Simulation summary

formula & system & theory & remark & result \\
\hline
Cl-passivated Si(001)-2×1 & reaction AsH3(g) + Cl* → AsH2* + HCl(g) (exchange with a surface group; the two bonds swap partners) at a surface Si atom, 2.36 nm² supercell & transition-state theory on r2SCAN+rVV10 & not checked against measurements & base-10 logarithm of the forward reaction rate (s⁻¹ per vacant site) for the gaseous reactant at 1 Torr and 400 °C -5.2; base-10 logarithm of the forward reaction rate (s⁻¹ per vacant site) for the gaseous reactant at 1 Torr and 600 °C -3.3; base-10 logarithm of the forward reaction rate (s⁻¹ per vacant site) for the gaseous reactant at 1 Torr and 800 °C -2.1; base-10 logarithm of the forward reaction rate (s⁻¹ per vacant site) for the gaseous reactant at 1 Torr and 1000 °C -1.2 \\
OH-terminated α-quartz SiO$_{2}$(0001) (geminal silanols, 9.7 OH/nm²) & etch step (*O)2SiCl2 + Cl2(g) → (*O)SiCl3 + *OCl (Cl2 breaking the Si-O back bond), 1.44 nm² surface cell & transition-state theory on HSE06-D3(BJ)//r2SCAN+rVV10 with a ωB97M-V cluster correction & r2SCAN+rVV10 missed its lab check on barriers; a lower path may exist & base-10 logarithm of the reaction rate in s⁻¹ per unoccupied site, starting from the gaseous reactant at 1 Torr and 25 °C -48.9; base-10 logarithm of the reaction rate in s⁻¹ per unoccupied site, starting from the gaseous reactant at 1 Torr and 250 °C -27.2; base-10 logarithm of the reaction rate in s⁻¹ per unoccupied site, starting from the gaseous reactant at 1 Torr and 600 °C -15.5; log10 of the elementary-step rate constant in s⁻¹ from the adsorbed state at T = 25 °C -43.0; log10 of the elementary-step rate constant in s⁻¹ from the adsorbed state at T = 250 °C -19.7; log10 of the elementary-step rate constant in s⁻¹ from the adsorbed state at T = 600 °C -7.4 \\